Formula	Symmetry	Method	Result
MnFeCrO₄ (manganese iron chromium oxide)	No. 91	r²SCAN+U	electron effective mass 23.00 electron masses
Rb2SiSeS2	C2/m	r²SCAN+rVV10	electrons per atom (filled shells, Rb 4p) 6.0; band centre from the valence band top (filled shells, Rb 4p) -10.22 eV; electrons per atom (filled shells, Si 3p) 2.2; electrons per atom (filled shells, Se 4p) 4.9; band centre from the valence band top (filled shells, Se 4p) -1.09 eV; electrons per atom (filled shells, S 3p) 4.9
intermetallic Lu₃Cu₃Ga₈	No. 71	r2SCAN meta-GGA	bulk modulus 98 GPa
C₈H₁₀N₄O₅	No. 2	r²SCAN+rVV10	formation energy -0.33 eV per atom
Ba₂RuN₂ (barium ruthenium nitride)	No. 139	r2SCAN meta-GGA	bulk over shear modulus 2.37; longitudinal sound speed 4.02 km/s; transverse sound speed 2.09 km/s; mean sound speed 2.34 km/s; Debye temperature 246 K; minimum lattice thermal conductivity 0.57 W/(m K)
La₄GeSi	No. 59	r2SCAN meta-GGA	nearest neighbours (La–Ge) 3.01 Å; nearest neighbours (La–La) 3.09 Å; nearest neighbours (La–Si) 3.15 Å
HfTi2AuC	P4/mmm	r2SCAN meta-GGA	resistivity times mean free path along worst axis 32.0 ×10⁻¹⁶ Ω m²
MoTl₂Br₄Cl₂	No. 12	r²SCAN+U+rVV10	hole mass (at 22° from the normal to the ab plane) 0.92 m_e; hole mass (at 4° from [10−1]) 1.1 m_e; hole mass (along b) 4.2 m_e
Mg3AgIn	Pm-3m	r2SCAN meta-GGA	field gradient Vzz (Ag) -5.10 ×10²¹ V/m²; field gradient's asymmetry (Ag) 0.00; field gradient Vzz (In) -5.49 ×10²¹ V/m²; field gradient's asymmetry (In) 0.00; quadrupole coupling size (In) 103 MHz; highest NQR line (In) 17.1 MHz
ZrTi₂ZnN (zirconium titanium zinc nitride)	No. 123	r2SCAN meta-GGA	states at the Fermi level 0.47 per eV per atom
Ba₃PtSe₂ (barium platinum selenide)	No. 71	r²SCAN+rVV10	electron density of states mass 1.4 m_e; effective density of conduction states at 300 K 3.9e+19 per cm³; distance to the next conduction band 0.29 eV; hole mass 0.99 m_e; hole density of states mass 4.3 m_e; effective density of valence states at 300 K 2.2e+20 per cm³
FrLiAmO₃ (francium lithium americium oxide)	No. 63	r2SCAN meta-GGA	mean Bader charge (Fr) 0.84 e; mean Bader charge (Li) 0.88 e; mean Bader charge (Am) 2.21 e; mean Bader charge (O) -1.31 e